Calculated properties

| Crystal | Space group | Case | Theory | Result | experiment |
|---|---|---|---|---|---|
| α-quartz SiO2 | P3221 | +3% uniaxial strain along [1-100] | PET-OMAD-S (machine-learned potential) | strain energy per atom 2.566 meV/atom; stress along the uniaxial loading direction (positive for tension) 2.146 GPa | - |
| rock-salt HfC | Fm-3m | - | DFT (r2SCAN) | DOS within ~0.2 eV of EF 0.119 states/eV per atom; G_VRH 199.3 GPa; VRH Young's modulus 473.6 GPa; C11 536.5 GPa; C12 111.9 GPa; C44 191.0 GPa | shear modulus 193 GPa (polycrystal, 298 K, C/Hf 0.967, adjusted to zero porosity), Young's modulus 414 GPa, C11 500 GPa (B1 NaCl, 298 K), C12 114 GPa (B1 NaCl, 298 K), C44 180 GPa (B1 NaCl, 298 K) |